With r²SCAN+rVV10, we obtain for PdNiSb4 (space group P21/c) a density of states within about 0.4 eV of the Fermi level of 0.355 states/eV per atom.
With r2SCAN, we obtain for a neutral O vacancy (site 2 of 3) in RhAgP2O8 (space group C2/m) (36-atom supercell) a density of states within about 0.4 eV of the Fermi level of 0.403 states/eV per atom, a spin polarisation near the Fermi level of -20.04 %, a net spin moment of the cell of 1.931 μB and a largest spin moment on one atom of 0.431 μB.
Calculations on a neutral Pt vacancy in Sr2PtAl (space group R3m) (28-atom cell) with PBEsol yield a density of states within about 0.4 eV of the Fermi level of 0.850 states/eV per atom.
Calculations on WMn2 (space group P63/mmc) with PBEsol yield a density of states within about 0.4 eV of the Fermi level of 1.254 states/eV per atom.
Calculations on Ag12InSn3 (space group P4/mmm) with LDA yield a density of states within about 0.4 eV of the Fermi level of 0.325 states/eV per atom.
Calculations on Hf replacing Zr (15-fold site) in Zr3IrN (space group Cmcm) (1 out of 18) with r²SCAN+SOC yield a density of states within about 0.4 eV of the Fermi level of 0.528 states/eV per atom.
With HSE06, we obtain for Bi replacing Sn (site 1 of 4) in Sn2Ge3 (space group Cm) (1 out of 12) a density of states within about 0.4 eV of the Fermi level of 0.133 states/eV per atom.
With WC, we obtain for a neutral Zn vacancy in Ti2RuZn (space group P4/mmm) (32-atom cell) a density of states within about 0.4 eV of the Fermi level of 0.673 states/eV per atom.
With vdW-DF-C09, we obtain for Zr4Ti4Cu3Ag (space group Cm) a density of states within about 0.4 eV of the Fermi level of 0.829 states/eV per atom.
Calculations on Ba2CuSn3 (space group Fmmm) with LDA yield a density of states within about 0.4 eV of the Fermi level of 0.423 states/eV per atom.
Calculations on S replacing Te (3-fold site) in Fe3Te4 (space group R-3) (1 out of 16) with LDA yield a density of states within about 0.4 eV of the Fermi level of 0.870 states/eV per atom, a spin polarisation near the Fermi level of 6.37 %, a net spin moment of the cell of 20.51 μB and a largest spin moment on one atom of 1.901 μB.
Calculations on As replacing In (site 1 of 2) in In3Te4 (space group R-3m) (1 out of 12) with r2SCAN yield a density of states within about 0.4 eV of the Fermi level of 0.263 states/eV per atom.
With r²SCAN+SOC, we obtain for HfTa2Nb5N8 (space group P1) (remark: doubtful: the average over energy may be far from the value at the Fermi level itself, and can even change the other way) a density of states within about 0.4 eV of the Fermi level of 0.246 states/eV per atom.
Calculations on a neutral B interstitial in CsCl-type LaTl (space group Pm-3m) (32-atom cell) with r²SCAN+SOC yield a density of states within about 0.4 eV of the Fermi level of 0.773 states/eV per atom.
Calculations on Pd substituting for Si in TiSi2 (space group P3212) (1 in 18) with BLYP yield a density of states within about 0.4 eV of the Fermi level of 0.533 states/eV per atom.
With LDA, we obtain for Ir4Mg3Si (space group Fmmm) a density of states within about 0.4 eV of the Fermi level of 0.417 states/eV per atom.
With rVV10, we obtain for a neutral S vacancy (next to 1 Ta and 2 Ti) in TiSnTaS6 (space group Cm) (27-atom supercell) a density of states within about 0.4 eV of the Fermi level of 0.315 states/eV per atom.
With HSEsol, we obtain for Ge replacing Al (site 4 of 7) in Ru2Pt5AgAl7 (space group Cm) (1 out of 21) (remark: doubtful: the cells may differ in a second way, such as a distortion that only some of them made, so their differences needn't come from the stated change) a density of states within about 0.4 eV of the Fermi level of 0.410 states/eV per atom.
Calculations on In replacing Mg (site 1 of 3) in Mg5ZnGa6 (space group Immm) (1 out of 15) with r²SCAN+SOC yield a density of states within about 0.4 eV of the Fermi level of 0.323 states/eV per atom.
With r²SCAN+SOC, we obtain for Cd substituting for Mg (next to 1 Mg, 9 Ni, 3 Rh and 3 Y) in Mg3YRhNi7 (space group Cm) (1 in 9) a density of states within about 0.4 eV of the Fermi level of 0.909 states/eV per atom.
With HSE06, we obtain for Rh6Al6Si2Ge (space group R-3) a density of states within about 0.4 eV of the Fermi level of 0.316 states/eV per atom and an energy of mixing from Rh2Al2Si and Rh2Al2Ge in the P-3m1 structure of 1.175 meV/atom.
Calculations on Pt5Se7STe2 (space group P-1) (far pair) with r2SCAN yield a density of states within about 0.4 eV of the Fermi level of 0.235 states/eV per atom.
With HSE06, we obtain for W replacing Si in TaSi2 (space group P3112) (1 out of 18) a density of states within about 0.4 eV of the Fermi level of 0.266 states/eV per atom.
With HSE06, we obtain for Sn3Si4 (space group C2/m) a density of states within about 0.4 eV of the Fermi level of 0.022 states/eV per atom.
With r2SCAN, we obtain for W replacing Li in LiZr3 (space group I4/mmm) (1 out of 8) a density of states within about 0.4 eV of the Fermi level of 1.055 states/eV per atom.
Calculations on an ultrathin sheet of ZrSe3 with WC yield a density of states within about 0.4 eV of the Fermi level of 0.074 states/eV per atom.
With rVV10, we obtain for neutral N at an interstitial site in TiTe (space group P4/nmm) (32-atom supercell) a density of states within about 0.4 eV of the Fermi level of 0.765 states/eV per atom.
With SOGGA, we obtain for V3B2 (space group P4/mbm) a density of states within about 0.4 eV of the Fermi level of 0.402 states/eV per atom.
Calculations on BaLaTe2 (space group R3m) with PBEsol yield a density of states within about 0.4 eV of the Fermi level of 0.555 states/eV per atom.
Calculations on Ru2O5 (space group C2/m) with PBEsol yield a density of states within about 0.4 eV of the Fermi level of 0.478 states/eV per atom.
With PBEsol, we obtain for Ge replacing In (8-fold site) in IrIn3 (space group P42/mnm) (1 out of 24) a density of states within about 0.4 eV of the Fermi level of 0.330 states/eV per atom.
Calculations on Pt replacing Ir (site 1 of 3) in Ca2Ir4InGe3 (space group C222) (1 out of 12) with BLYP yield a density of states within about 0.4 eV of the Fermi level of 0.446 states/eV per atom.